First-principles data

CaFeTeO6 (space group P-31c) by r2SCAN+U -> electron effective mass in the ab plane 2.1 mₑ, electron effective mass along c 5.2 mₑ